Compound; Symmetry; Theory; Theoretical band gap [eV]
NiFeHfTi2Mo18S41; P1; r2SCAN; 0.00